{"compound": "single-layer MoSSe (S side down)/As (0001) interface", "method": "r2SCAN+rVV10 with HSE06 band edges", "remark": "this method failed a lab check: a barrier's change between two contacts, against spectra", "electron barrier [eV]": 0.201, "hole barrier [eV]": 1.747}
{"compound": "platinum substitution for nickel at the type A interface between NiSi2(111) and Si(111)", "system": "1.95×10¹⁴ per cm²", "method": "HSE06", "remark": "an idealized interface; the same calculation in r2SCAN failed its lab check", "segregation energy (from the interior of NiSi2) [eV]": -0.12, "shift of the electron barrier (doped less clean) [eV]": 0.00}